First-principles data

When a Ga atom (bonded to 4 O; 2.66 Å from the defect) at interstitial H (charge -1; as a hydroxyl; nearest metals Ga at 2.4 Å, Ga at 2.7 Å, In at 2.7 Å, Ga at 2.8 Å and Ga at 3.1 Å) in amorphous In-Ga-Zn oxide (In:Ga:Zn = 2:1:1) is calculated with DFT-r2SCAN (remark: such values missed their lab check; a learned potential made the glass; the structure isn't a minimum in HSE06; it may ionize in a larger cell; metals trap two of the electrons, and in HSE06 such forms are almost never as stable as charge +1), the nuclear quadrupole coupling constant C_Q of ⁷¹Ga is 8.3 MHz and the EFG asymmetry parameter η is 0.63.
We ran DFT-PBEsol on LaIrGe (space group I4₁md, #109) (after r2SCAN structural relaxation) and found that its Fermi velocity averaged over the Fermi surface is 3.50 ×10⁵ m/s.
When interstitial Ru in rhombohedral Sb2Te3 (space group R-3m) is calculated with DD-RSH-CAM (remark: a lower state may be missing; a further charge may be stable; this method missed its lab check), the most positive thermodynamically stable charge state is 1 e.
When the reaction N-H* + Si2H6 → N-SiH3* + SiH4 (first ligand exchange) on β-Si₃N₄(0001) with 6.0 surface NH₂ and 6.0 surface NH species per square nanometre (periodic surface cell, 1.50 nm²) is calculated with transition-state theory on rev-vdW-DF2//r²SCAN+rVV10 (remark: r2SCAN+rVV10 missed its lab check on barriers), the lg(r/s⁻¹) per free surface site, gas → TS, 1 Torr, 100 °C is -11.6, the lg(r/s⁻¹) per free surface site, gas → TS, 1 Torr, 200 °C is -8.8, the lg(r/s⁻¹) per free surface site, gas → TS, 1 Torr, 300 °C is -6.9, the lg(r/s⁻¹) per free surface site, gas → TS, 1 Torr, 400 °C is -5.6, the log10 k (s⁻¹) for barrier crossing from the adsorbed state, 100 °C is -3.4 and the log10 k (s⁻¹) for barrier crossing from the adsorbed state, 200 °C is -0.1.